First-principles data

Q: What does MACE-MPA-0 (machine-learned potential) give for trigonal Nb₃Co₂Cu (P3̄m1, no. 164) (uniaxially strained by +2% along [112̄0])?
A: The strain-induced change in total energy is 2.647 meV/atom and the σ (uniaxial, tension positive) is 2.943 GPa.

Q: What does BEEF-vdW give for cubic Li₂O (Fm3̄m, no. 225) (uniaxially strained by +1.5% along [001])?
A: The strain-induced change in total energy is 0.974 meV/atom and the σ (uniaxial, tension positive) is 3.073 GPa.

Task: estimate the MEAM (force field) result for orthorhombic MoPt₂ (Immm, no. 71) ((100)-plane biaxial strain: +1.6%).
Answer: strain-induced change in total energy 8.803 meV/atom and average of the two in-plane principal stresses (tension taken as positive) 5.532 GPa

Q: What does PET-OMat-S (machine-learned potential) give for tetragonal CoSn₂ (I4/mcm, no. 140) (uniaxially strained by +2.4% along [100])?
A: The strain-induced change in total energy is 5.240 meV/atom and the σ (uniaxial, tension positive) is 3.680 GPa.